First-principles data

RhAuSn2 in No. 164, on the lattice of NiAuSn2 by r²SCAN → phonon-limited basal-plane resistivity at 300 K 8.094 μΩ-cm, e-ph resistivity at 300 K (I ∥ c) 20.12 μΩ-cm, e-ph coupling constant 0.435, electron mean free path at 300 K 10.37 nm
Ir5ZnAl4 in No. 123 by r²SCAN → phonon-limited basal-plane resistivity at 300 K 2.467 μΩ-cm, e-ph resistivity at 300 K (I ∥ c) 3.001 μΩ-cm, e-ph coupling constant 0.062, electron mean free path at 300 K 88.61 nm
Hf4Ga2CN in No. 164 by r²SCAN → phonon-limited basal-plane resistivity at 300 K 26.50 μΩ-cm, e-ph resistivity at 300 K (I ∥ c) 40.64 μΩ-cm, e-ph coupling constant 0.540, electron mean free path at 300 K 6.941 nm
ScPd5Sb in No. 123, on the lattice of ScPd5As by r²SCAN → phonon-limited basal-plane resistivity at 300 K 15.38 μΩ-cm, e-ph resistivity at 300 K (I ∥ c) 11.14 μΩ-cm, e-ph coupling constant 0.126, electron mean free path at 300 K 34.22 nm
MgY2Cu in No. 123, on the lattice of MgY2Ag by r²SCAN → phonon-limited basal-plane resistivity at 300 K 43.89 μΩ-cm, e-ph resistivity at 300 K (I ∥ c) 70.02 μΩ-cm, e-ph coupling constant 0.665, electron mean free path at 300 K 3.146 nm
Ti3TaAl2N2 in No. 156 by r²SCAN → phonon-limited basal-plane resistivity at 300 K 19.44 μΩ-cm, e-ph resistivity at 300 K (I ∥ c) 67.84 μΩ-cm, e-ph coupling constant 0.305, electron mean free path at 300 K 6.593 nm
dizirconium carbide in No. 166 by PBEsol → phonon-limited basal-plane resistivity at 300 K 18.14 μΩ-cm, e-ph resistivity at 300 K (I ∥ c) 36.58 μΩ-cm, e-ph coupling constant 0.313, electron mean free path at 300 K 7.610 nm
HfCu2Al in No. 194, on the lattice of TiCu2Al by r²SCAN → phonon-limited basal-plane resistivity at 300 K 19.31 μΩ-cm, e-ph resistivity at 300 K (I ∥ c) 15.31 μΩ-cm, e-ph coupling constant 0.225, electron mean free path at 300 K 11.53 nm
BaSrCu2 in No. 123 by r²SCAN → phonon-limited basal-plane resistivity at 300 K 36.74 μΩ-cm, e-ph resistivity at 300 K (I ∥ c) 40.52 μΩ-cm, e-ph coupling constant 0.653, electron mean free path at 300 K 3.929 nm
MgCuGa in P-62m by r²SCAN → phonon-limited basal-plane resistivity at 300 K 15.56 μΩ-cm, e-ph resistivity at 300 K (I ∥ c) 8.141 μΩ-cm, e-ph coupling constant 0.433, electron mean free path at 300 K 10.78 nm
LaAg4Ga2 in No. 139 by r²SCAN → phonon-limited basal-plane resistivity at 300 K 41.09 μΩ-cm, e-ph resistivity at 300 K (I ∥ c) 30.06 μΩ-cm, e-ph coupling constant 0.680, electron mean free path at 300 K 4.599 nm
HfTiCu in No. 107 by r²SCAN → phonon-limited basal-plane resistivity at 300 K 29.61 μΩ-cm, e-ph resistivity at 300 K (I ∥ c) 47.13 μΩ-cm, e-ph coupling constant 0.332, electron mean free path at 300 K 6.477 nm
NbW6 in No. 166 by r²SCAN → phonon-limited basal-plane resistivity at 300 K 4.791 μΩ-cm, e-ph resistivity at 300 K (I ∥ c) 4.647 μΩ-cm, e-ph coupling constant 0.199, electron mean free path at 300 K 23.20 nm
Hf4GaSnN2 in P-6m2 by r²SCAN → phonon-limited basal-plane resistivity at 300 K 19.45 μΩ-cm, e-ph resistivity at 300 K (I ∥ c) 49.84 μΩ-cm, e-ph coupling constant 0.491, electron mean free path at 300 K 5.974 nm
YAgIn5 in No. 123 by r²SCAN → phonon-limited basal-plane resistivity at 300 K 18.02 μΩ-cm, e-ph resistivity at 300 K (I ∥ c) 26.91 μΩ-cm, e-ph coupling constant 0.593, electron mean free path at 300 K 7.233 nm
V2CGa in No. 166 by r²SCAN → phonon-limited basal-plane resistivity at 300 K 24.60 μΩ-cm, e-ph resistivity at 300 K (I ∥ c) 24.58 μΩ-cm, e-ph coupling constant 0.399, electron mean free path at 300 K 5.315 nm